Calculated properties

Q: What does PBEsol give for B on In's site in ZnInGaO4 (R3m) (ordered model, charge +3, 1 unpaired electron, B relaxed off the site)?
A: The B–O distance (5th nearest O among the neighbors of B and of its original site) is 2.47 Å, the stretching constant k(B–O) for the 5th nearest O among atoms neighboring B or its starting site is 2.8 eV/Å², the B–O distance (6th nearest O among the neighbors of B and of its original site) is 3.01 Å and the stretching constant k(B–O) for the 6th nearest O among atoms neighboring B or its starting site is 0.1 eV/Å².